PET-OMAD-S (machine-learned potential) predicts that V3Al in Cmcm has an average volume per atom of 13 Å³/atom.
r²SCAN predicts that Mg3Zn3S5Se in P1 has a calculated VBM–CBM gap of 3.2 eV.
HSE predicts that Ca8Bi3SbO2 in Amm2 has a density of 4.941 g cm⁻³, an average distance from each atom to its closest neighbor of 2.718 Å, a lattice parameter along the a axis of 6.683 Å, a b-axis length of 6.683 Å, a cell parameter along the c axis of 16.57 Å and a mean Sb-site bond distance (CN = 9) of 3.298 Å.
LDA gives HfNbS4 in P-3m1 (remark: doubtful: it includes the strain energy of another functional's geometry) a formation enthalpy of -1.4 eV per atom.
r²SCAN predicts that UPtIn in P-62m ((10-10) in-plane biaxial strain of +4.5%) has a magnetization M of 0.9 μB per atom. Experimentally, unstrained UPtIn (Fe2P type, P-62m) has a saturation moment per atom of 0.0833 μB (polycrystal, 4.2 K, spontaneous moment).
r²SCAN+rVV10+SOC predicts that Lu2Si2O7 in C2/m has a CBM effective mass of 0.48 m_e.
GGA-PBEsol gives KTlCdSnSe4 in I222 a Voigt–Reuss–Hill shear modulus of 13.85 GPa, a VRH-averaged elastic modulus E of 35.29 GPa, a Poisson's ratio from the Hill-averaged bulk and shear moduli of 0.274, a polycrystalline longitudinal sound velocity of 2.720 km s⁻¹ and a speed of sound (shear waves, polycrystal) of 1.518 km s⁻¹.
MACE-MPA-0 (machine-learned potential) gives NaPdAu3C6N6 in P312 (remark: doubtful: it relaxed to a cell whose proportions differ from the given one's by over 8%) an average volume per atom of 19 Å³/atom.
LAK predicts that C6H8Cl2N2Pd in P2/c has a calculated VBM–CBM gap of 1.7 eV.
HSE predicts that SrCu2GeO4 in I-42m (remark: doubtful) has a calculated VBM–CBM gap of 1.0 eV.
MEAM (force field) predicts that Cr5Co in Cmmm (remark: without LO-TO splitting) has a highest-frequency Γ mode without LO–TO splitting of 258 cm⁻¹.
r²SCAN predicts that Pb4SSe2Te in P4/mmm has a Debye temperature from elastic constants of 199.4 K.
PET-MAD-S 1.6+D3(BJ) (machine-learned potential) predicts that C9H5N in P-1 (1.5 GPa) (remark: without LO-TO splitting) has a highest-frequency Γ mode without LO–TO splitting of 3221 cm⁻¹.
r²SCAN gives HfCdMg2 in P4/mmm (remark: without LO-TO splitting) a highest-frequency Γ mode without LO–TO splitting of 282 cm⁻¹.
GW (G₀W₀@HSE06) predicts that InGeS3 in C2/m (0.5 GPa) has a calculated direct band gap of 2.410 eV.
r²SCAN gives TiAu6Sn in C2/m ((001) in-plane biaxial strain of +0.75%) a lattice parameter along the a axis of 9.176 Å, a b-axis length of 4.212 Å, a cell parameter along the c axis of 8.331 Å, a density of 15.51 g cm⁻³, an average distance from each atom to its closest neighbor of 2.847 Å and a minimum first-shell coordination distance d_min of Au of 2.831 Å.